First-principles data

r²SCAN gives the (111) surface of FeRh3Al4 [P4/mmm] a surface energy of 2.26 J/m².
r²SCAN gives the orthorhombic Sc2 Zn1 (010) surface [#63] a surface energy of 1.32 J/m².
r²SCAN gives the rhombohedral Al2 Te6 Zn3 (10-11) surface [#146] a surface energy of 0.44 J/m².
r²SCAN predicts that the cubic Ca3PCl3 (110) surface has a surface energy of 0.60 J/m².
r2SCAN+rVV10 predicts that the monoclinic Cu1 Sc1 Se2 (100) surface [#12] has a surface energy of 0.48 J/m².
r2SCAN+rVV10 gives the orthorhombic Ca2 Se4 Sn1 (201) surface [#65] a surface energy of 0.41 J/m².
r²SCAN gives the tetragonal Al2 La1 Pd2 (112) surface [#129] a surface energy of 1.19 J/m².
r2SCAN+rVV10 gives the (321) surface of La4As3 [I-43d] a surface energy of 1.13 J/m².
r2SCAN+rVV10 predicts that the orthorhombic Se3 Y2 (012) surface [#70] has a surface energy of 0.74 J/m².
r²SCAN predicts that the B2 TiOs (310) surface has a surface energy of 3.49 J/m².
r²SCAN gives the (110) surface of ScHfSi2 [P21/m] a surface energy of 1.61 J/m².
r²SCAN gives the (001) surface of Cd2Ge2AsP3 [C2] a surface energy of 0.75 J/m².
r²SCAN gives the hexagonal Al3 Ca2 Si1 (10-12) surface [#191] a surface energy of 1.04 J/m².
r2SCAN+rVV10 predicts that the Nowotny–Juza LiZnP (110) surface has a surface energy of 0.81 J/m².
r²SCAN gives the tetragonal La4 O1 Zn2 (116) surface [#139] a surface energy of 0.94 J/m².
r²SCAN gives the η-Mn3N2 (114) surface [#139] a surface energy of 1.66 J/m².
r²SCAN predicts that the tetragonal Ba1 Mg4 Si3 (113) surface [#123] has a surface energy of 0.87 J/m².
r²SCAN predicts that the β-NaFeO2-type MgSiN2 (100) surface has a surface energy of 2.10 J/m².
r2SCAN+rVV10 gives the orthorhombic ordered GaSn0.5Si0.5S3 (011) surface [#43] a surface energy of 0.31 J/m².
r²SCAN predicts that the orthorhombic O5 Sr1 V2 (101) surface [#59] has a surface energy of 0.83 J/m².
r²SCAN gives the tetragonal B1 Cr2 (112) surface [#140] (spin-unpolarized) a surface energy of 3.79 J/m².
r2SCAN+rVV10 gives the tetragonal Ag2 Bi2 La1 (103) surface [#129] (remark: perhaps lowered by a distortion) a surface energy of 0.52 J/m².
r²SCAN gives the hexagonal B6 Hf1 Ta2 (11-26) surface [#191] a surface energy of 2.21 J/m².
r²SCAN gives the monoclinic Ca5 Mn1 O6 (201) surface [#12] a surface energy of 0.94 J/m².